Calculated properties

B3 aluminium phosphide, yttrium substituting for aluminum (YAl), charge-neutral | DFT (r2SCAN) | displacement of Y from the lattice site: 0.01 Å